Calculated properties

| Crystal | Symmetry | Theory | CBM effective mass [mₑ] |
|---|---|---|---|
| trigonal Sr2CdP2 (strontium cadmium phosphide) | P3m1 | GGA-PBEsol | 0.06 |